amorphous oxide of Ga and Zn in the atomic ratio 2:1, Zn atom (bonded to 4 O at 1.93 to 2.00 Å), defect-free, quenched sample 3 by LAK on r2SCAN geometries (remark: such values missed their lab check; a learned potential made the glass) => ⁶⁷Zn quadrupolar coupling constant C_Q -11.8 MHz
amorphous oxide of Ga and Zn in the atomic ratio 1:1, O atom (bonded to 3 Ga; to 3 Ga and 1 Zn without the defect; 3.37 Å from the defect) at interstitial H (charge -1; as a hydroxyl; nearest metals Zn at 2.2 Å, Zn at 2.3 Å, Ga at 2.4 Å, Ga at 2.5 Å and Zn at 2.6 Å) by LAK on r2SCAN geometries (remark: such values missed their lab check; a learned potential made the glass; metals trap two of the electrons; includes a lasting rearrangement of the glass) => ¹⁷O quadrupolar coupling constant C_Q 4.44 MHz
MoS<sub>2</sub> multilayer of 6 layers in the AbA BcB AbA CaC AbA BcB stacking order, sites lettered from the bottom, anions in capitals by rev-vdW-DF2 with spin-orbit coupling (remark: not checked against measurements) => layer-projected weight of the conduction band minimum (CBM) on layer 5 from the bottom 20 %, layer-projected weight of the conduction band minimum (CBM) on layer 6 from the bottom 4 %
rutile MgF<sub>2</sub>, Br<sub>F</sub>, with the pure elements as reservoirs by rev-vdW-DF2 with HSE06 band edges (remark: not checked against measurements) => formation energy with the Fermi level at midgap 5.70 eV, most stable charge state with the Fermi level at midgap 0.00 e
rutile GeO<sub>2</sub> (#136), Cr<sub>i</sub>, in the lowest form on its migration path by PBEsol (remark: a rival form or path lies close; not checked against measurements) => defect relaxation volume in charge state +3 at E<sub>F</sub> = E<sub>VBM</sub> 18.9 Å3, trace of the relaxation volume tensor for q = +3, E<sub>F</sub> at the CBM 43.7 Å3
interstitial O in amorphous In-Zn oxide (In:Zn = 2:1), charge -1, with O bonded to Zn at 1.89 Å, Zn at 1.98 Å, In at 2.28 Å, In at 2.36 Å by r²SCAN (remark: a learned potential made the glass) => net atomic charge of that O from Bader analysis -1.13 e
Si(100)-(2×1), with one F on each dimer atom, C atom (in C6H18N3Sn; bonded to 3 H and N; one of 6 alike) of reacted Sn(NMe2)4 (split into C6H18FN3Sn (with F from the slab, with no bond to the surface) and C2H6N (on Si)), coverage 0.85 per nm² by PBEsol ΔSCF on r2SCAN+rVV10 geometries (remark: its lab check passed, but had no case like this; other products may be lower) => E<sub>B</sub>(C 1s) (adsorbate-free surface E<sub>vac</sub> = 0, calibrated to one experimental line) 291.42 eV
InAl<sub>3</sub>P<sub>4</sub> (#215), Sn<sub>P</sub>, an ordered alloy, with the pure elements as reservoirs by rev-vdW-DF2 with HSE06 band edges (remark: not checked against measurements) => formation energy with the Fermi level at midgap 2.76 eV, most stable charge state with the Fermi level at midgap -1 e
gaseous AlH(OH), name: hydrido(hydroxo)aluminium by G0W0@ωB97X-D3(BJ)//ωB97X-D3(BJ) (remark: not checked against measurements) => binding energy of occupied level 7 counted down from the HOMO, degenerate levels counted once 17.5 eV, binding energy of occupied level 8 counted down from the HOMO, degenerate levels counted once 30.6 eV
O vacancy near the interface of HfO2/SiO2 on Si(001) (model 2), 2.4 Å into the amorphous SiO2 from interface 3, the second interface of SiO2 with HfO2, at a site bonded to 2 Si, Fermi level at the VBM of Si, against O2 molecules by HISS (remark: one site in one model; not checked against measurements) => formation energy (q = +2) 6.91 eV, formation energy (q = 0) 6.21 eV
amorphous oxide of Ga and Zn in the atomic ratio 5:1, O atom (bonded to 3 Ga; 3.39 Å from the defect) at interstitial H (charge +1; as a hydroxyl; nearest metals Ga at 2.3 Å, Ga at 2.4 Å, Ga at 2.5 Å, Ga at 2.6 Å and Ga at 3.4 Å) by HSE06 on r2SCAN geometries (remark: such values missed their lab check; a learned potential made the glass; includes a lasting rearrangement of the glass) => ¹⁷O quadrupolar coupling constant C_Q 5.91 MHz
baddeleyite-type HfO<sub>2</sub>, W<sub>Hf</sub>–Sr<sub>Hf</sub> complex, charge -2, spin 1, about C1 symmetry, nucleus: Hf with 7 O at 2.04 to 2.24 Å, 3.53 Å from the atom with the most spin by HSE06 (remark: hardly checked against measurements for such a metal; the isotropic part lacks core polarization) => A<sub>iso</sub>(¹⁷⁷Hf) 4.36 MHz, dipolar ¹⁷⁷Hf hyperfine coupling constant T (A∥ = a<sub>iso</sub> + 2T) 0.21 MHz
Sb ad-cluster of 5 atoms on Al(111), lowest form found, unreacted with the surface by r2SCAN+rVV10 (remark: this method missed its lab check) => E<sub>b</sub>/n relative to isolated adatoms (positive = attractive) -0.20 eV, detachment energy of one atom to an isolated adatom -0.16 eV, per-atom atomisation energy of the adsorbed cluster into gas-phase atoms, leaving the clean slab 3.06 eV, energy to split into supported clusters of 3 and 2 atoms -0.19 eV
NiCl<sub>2</sub>* + Zn* -> NiCl* + ZnCl* on Ni (111) by harmonic transition-state theory on RPBE//rev-vdW-DF2 (remark: close to its periodic image, so may depend on the cell's size) => common logarithm of the rate constant of the forward reaction in s⁻¹ per site, at 200 °C and unit coverages 8.5, common logarithm of the rate constant of the forward reaction in s⁻¹ per site, at 300 °C and unit coverages 9.3, common logarithm of the rate constant of the forward reaction in s⁻¹ per site, at 400 °C and unit coverages 9.8, log10 of the backward rate constant in site⁻¹ s⁻¹ at 300 °C and unit coverages 7.5
short-circuited Mo(110)/Pca2_1-Hf<sub>0.5</sub>Zr<sub>0.5</sub>O<sub>2</sub>(001)/Mo(110) heterostructure, 8 cation planes thick, ordered alloy, bcc Mo strained to fit the film, abrupt single-domain model, polarization counted from cubic fluorite, with W in place of the metal of the electrode's first plane at its top interface, at the top electrode by TASK on r2SCAN+rVV10 geometries (remark: the same calculation in r2SCAN+rVV10 missed its lab check; includes any change in the interface's bonding) => Δφ<sub>Bn</sub> on switching P from pointing toward the electrode to pointing away from it -0.53 eV
gas-phase abstraction Al(CH3CH(CH3)O)(CH3)2 + H → Al(CH3CH(CH3)O)(CH2)(CH3) + H2 by transition-state theory with Eckart tunneling on PBE0-D3(BJ)//ωB97X-D3(BJ) => log10 k<sub>HPL</sub> at 100 °C (k in cm³/molecule/s) -13.6, log10 k<sub>HPL</sub> at 200 °C (k in cm³/molecule/s) -13.1, log10 k<sub>HPL</sub> at 300 °C (k in cm³/molecule/s) -12.7, log10 k<sub>HPL</sub> at 400 °C (k in cm³/molecule/s) -12.4